At the RPBE level, a single Mo adatom on Ta(110) with Ga in a quarter of its top layer (remark: the same calculation in r2SCAN+rVV10 missed its lab check on metal adatoms; the added element's arrangement is assumed) shows an Ead, free-atom reference (negative for exothermic adsorption) of -4.714 eV.
According to rev-vdW-DF2, a single Cu adatom on W(110), with half a layer of O in threefold hollows (2×1) (remark: the same calculation in r2SCAN+rVV10 missed its lab check on metal adatoms) has an Ead, free-atom reference (negative for exothermic adsorption) of -2.861 eV.